crystal	space group	case	method	remark	result
Y6SeO12	R-3	O vacancy, site 18f at 0.04 0.18 0.89, in equilibrium with the phases into which the crystal would decompose	r²SCAN with HSE06 band edges	further charges may be stable	formation energy with Fermi level in mid gap 1.93 eV
Sc11Nb3O24	P1	O vacancy, site 1a at 0.47 0.15 0.01, in the growth that favours it most	r²SCAN with HSE06 band edges	further charges may be stable	formation energy with Fermi level in mid gap -0.68 eV
Er$_{2}$MgSe$_{4}$ spinel	-	$\mathrm{V_{Mg}}$ center	r²SCAN+rVV10 with HSE06 band edges	-	unpaired electrons (charge -1) 1; unpaired electrons (charge -2) 0.00
ScAlTeO$_{6}$	P$\bar{3}$1c	$\mathrm{V_{Te}}$ center, growth conditions giving the lowest defect formation energy	r²SCAN with HSE06 band edges	further charges may be stable	formation energy with Fermi level in mid gap 9.86 eV